Calculated properties

HSE06 ΔSCF on r²SCAN+rVV10 geometries predicts that a Hf atom (in C6H17HfN2Se; bonded to 2 N and Se, and to 2 O of the surface) of the adsorbed product of the step O-Hf(NEtMe)3* + H2Se → O-Hf(NEtMe)2(SeH)* + HNEtMe (earlier: Hf(NEtMe)4 binds at O-H and loses NEtMe as HNEtMe) on α-cristobalite SiO<sub>2</sub>(101) with 4.9 Q³ silanols/nm² (surface coverage 0.61 nm⁻²) (remark: not checked against measurements; the product may have lower forms; less sure for a transition metal in a compound) has a Hf 4f7/2 binding energy minus that of Hf coordinated to 4 N in gas-phase TEMAHf of 0.89 eV.
r²SCAN molecular dynamics gives the recoil ejection of O from the surface of clean W(110) surface after addition of 3.5 O/nm² (0.85 nm² slab at 0 K, outermost O launched along the outward normal, 3 bonds to substrate W) (remark: not checked against measurements) an outward E<sub>kin</sub> of O after escape (estimate for 7.79 eV recoil) of 0.20 eV and an outward E<sub>kin</sub> of O after escape (estimate for 10.79 eV recoil) of 3.24 eV.